Calculated properties

r2SCAN-D4/SMD//B3LYP-D4 gives the oxidation of the Si–H bond of SiH3-H in aqueous H2O2/NH3 solution (3 additional explicit water molecules, 1 M preassociated etchant, stepwise oxidation) (remark: this method missed its lab check) a Gibbs energy barrier at 25 °C (largest rise from the reactants or any minimum reached first) of 65.0 kJ/mol and a log10 of the Eyring rate per bond in s⁻¹ (25 °C, 1 mol/L of preassociated etchant) of 1.4.
LAK on r2SCAN geometries predicts that a Ga atom (bonded to 4 O; 3.18 Å from the defect) at an O vacancy (charge +2; the missing O was bonded to 3 Zn; nearest metals Zn at 2.1 Å, Zn at 2.7 Å, Zn at 2.7 Å, Ga at 3.2 Å and Zn at 3.3 Å) in a-GaZnO (Ga:Zn = 1:2) (remark: such values missed their lab check; a learned potential made the glass; includes a lasting rearrangement of the glass) has a quadrupole coupling C_Q of ⁷¹Ga of -13.4 MHz.